Simulation summary

SrBi2O3(TeO3) [R3] by r²SCAN -> energy separation ΔE to the next valence band 0.37 eV
Sc5Zn24 [I-43m] by r²SCAN -> CIE L* 81, CIE 1976 a* coordinate 2, colour coordinate b* -3, chroma C* 3
HgGe2I4 [R-3m] by r2SCAN+rVV10 shifted to the HSE06 gap -> static index of refraction (electronic only) 2.80, electronic dielectric constant 7.85, optical constant n at 589 nm 3.17, optical birefringence (λ → ∞) 0.053, birefringence value (Δn) at λ = 589 nm 0.102, direct optical absorption onset E_onset at 1 μm⁻¹ 2.62 eV
Ba3Ta6Si4O26 [P-62m] by r²SCAN -> hydrostatic pressure coefficient of the energy gap 44.8 meV/GPa, calculated dE_g/d ln V -4.96 eV, calculated hydrostatic deformation potential of the lowest direct gap (dE/d ln V) -4.77 eV, inverse volume compressibility 111 GPa
TaCoAl [Cmcm] by r²SCAN -> electronic density of states N(EF) with SO coupling 0.41 per eV per atom, SOC-corrected cohesive energy 5.57 eV per atom
CaMo2O2(PO4)2 [C2/c] by r2SCAN+U -> minimum P–O interatomic distance 1.53 Å, minimum Mo–O interatomic distance 1.80 Å, minimum Ca–O interatomic distance 2.44 Å
CaLaCuS3 [Pnma] by r²SCAN -> shear modulus G 35.2 GPa, Young's modulus (Y) 90.4 GPa, Poisson ratio 0.28, mass density 4.41 g/cm³, inverse volume compressibility 69.6 GPa, universal elastic anisotropy (AU) 0.41
Zn2WMoN4 [P-6m2] by r²SCAN -> electron band mass 0.53 m_0
PtCuAl4 [P4/mmm] by r²SCAN -> number of electrons in occupied 5d states per Pt atom 9.1, Pt 5d-band center vs. EF (occupied states) -4.49 eV, number of electrons in occupied 3d states per Cu atom 9.7, Cu 3d-band center vs. EF (occupied states) -4.09 eV, number of electrons in occupied 3p states per Al atom 2.1, Al 3p-band center vs. EF (occupied states) -3.64 eV
Sc2AuAl [P4/mmm] by r²SCAN -> imaginary dielectric function ε2 (interband only) at 3 eV 11, imaginary dielectric function ε2 (interband only) at 5 eV 8.3
K6ZnS4 [P6_3mc] by r2SCAN+rVV10 -> ⟨V_Bader⟩(K) 21.9 Å3, ⟨V_Bader⟩(Zn) 13.5 Å3, ⟨V_Bader⟩(S) 38.6 Å3
MgZnPdO4 [Imma] by r2SCAN with spin–orbit coupling -> spin-orbit-induced spin splitting in the valence band 0.00 meV, valence-band spin-splitting constant 0.00 eV Å, conduction-band spin splitting 0.00 meV, conduction band spin splitting parameter αc 0.00 eV Å
BaSr2TeO6 [P21/c] by r2SCAN shifted to the HSE06 gap -> refractive index n for 589 nm light polarised almost normal to the a–b plane 1.84, n(589 nm) at 3° from the a axis 1.86, refractive index along the b axis at 589 nm 1.87
NiMnVS4 [Imma] by r²SCAN -> volume per atom 16.8 Å3/atom
CuAlP2S6 [R3] by r2SCAN+rVV10 -> modulus of the aluminum nuclear quadrupole coupling e²Qq/h 0.667 MHz, maximum aluminum nuclear quadrupole resonance (NQR) frequency 0.200 MHz
MgTeO4 [Pnc2] by r2SCAN with spin–orbit coupling -> spin-orbit-induced spin splitting in the valence band 0.00 meV, conduction-band spin splitting 0.00 meV
Y11In6Si4 [I4/mmm] by r²SCAN (remark: metallic, and in good metals electrons carry most of the heat) -> bulk modulus divided by modulus of rigidity 1.57, longitudinal sound velocity 4.85 km s⁻¹, transverse sound velocity 2.85 km s⁻¹, Debye-averaged speed of sound 3.16 km s⁻¹, Debye temperature 319 K, minimum lattice thermal conductivity 0.68 W m⁻¹ K⁻¹
Ag7Sn [Fm-3m] by r²SCAN -> second-order elastic constant C11 116 GPa, second-order elastic constant C12 86.5 GPa, second-order elastic constant C44 41.7 GPa
ScNi9Al2 [P4/mmm] by r²SCAN -> zz component of the Sc electric-field-gradient tensor in its principal axis system 0.31 ×10²¹ V/m², scandium electric field gradient (EFG) asymmetry parameter 0.00, modulus of the scandium nuclear quadrupole coupling e²Qq/h 1.64 MHz, maximum scandium nuclear quadrupole resonance (NQR) frequency 0.352 MHz, zz component of the Al electric-field-gradient tensor in its principal axis system -0.11 ×10²¹ V/m², aluminum electric field gradient (EFG) asymmetry parameter 0.00
AlSbO3 [R-3] by r2SCAN+rVV10 -> second-order elastic constant C11 233 GPa, second-order elastic constant C12 61.9 GPa, second-order elastic constant C13 11.8 GPa, second-order elastic constant C33 25.6 GPa, second-order elastic constant C44 13.6 GPa, second-order elastic constant C14 2.9 GPa
K2Ag2ZrSe4 [C222] by r2SCAN+rVV10 -> volume per atom 28.3 Å3/atom
Sc2Hf2Co3 [R-3m] by r²SCAN -> shear modulus G 57.9 GPa, Young's modulus (Y) 147 GPa, Poisson ratio 0.27, mass density 8.63 g/cm³, inverse volume compressibility 105 GPa, universal elastic anisotropy (AU) 0.65
Nb6FeP2 [P-62m] by r²SCAN -> ΔHf -0.54 eV per atom
SrLa3Ni8 [R3m] by r²SCAN -> ⟨V_Bader⟩(Sr) 15.7 Å3, ⟨V_Bader⟩(La) 19.7 Å3, ⟨V_Bader⟩(Ni) 15.1 Å3
RhInGa2 [Cmcm] by r²SCAN (remark: metallic, and in good metals electrons carry most of the heat) -> bulk modulus divided by modulus of rigidity 2.35, longitudinal sound velocity 4.42 km s⁻¹, transverse sound velocity 2.30 km s⁻¹, Debye-averaged speed of sound 2.57 km s⁻¹, Debye temperature 296 K, minimum lattice thermal conductivity 0.75 W m⁻¹ K⁻¹
Na3Hg2IrO6 [C2/m] by r²SCAN -> magnetic moment 0.00 μB/atom
C15H11BrF3NO2S [P21] by r2SCAN+rVV10 -> volume per atom 11.0 Å3/atom
CaY3Pt8 [P3m1] by r²SCAN -> N_3d(EF) of Ca in states/(eV·Ca atom) 0.24, N_4d(EF) of Y in states/(eV·Y atom) 0.56, N_5d(EF) of Pt in states/(eV·Pt atom) 0.36
C7H5AlCl2O2 [P-1] by r2SCAN+rVV10 -> bulk modulus K 11 GPa
NaLa2AgSe4 [P2/m] by r2SCAN+rVV10 -> hole effective mass mh* at 18° from the (100) normal 0.57 m_0, b-axis hole mass mh,b 0.61 m_0, valence-band hole effective mass at an angle of 18° to c 0.78 m_0
IrGa2 [Cmcm] by r²SCAN -> minimum Ir–Ga interatomic distance 2.46 Å
BaCaLa2Pt [P4/mmm] by r²SCAN -> zz component of the Ba electric-field-gradient tensor in its principal axis system 0.89 ×10²¹ V/m², barium electric field gradient (EFG) asymmetry parameter 0.00, modulus of the barium nuclear quadrupole coupling e²Qq/h 5.06 MHz, maximum barium nuclear quadrupole resonance (NQR) frequency 2.53 MHz, zz component of the Ca electric-field-gradient tensor in its principal axis system -6.33 ×10²¹ V/m², calcium electric field gradient (EFG) asymmetry parameter 0.00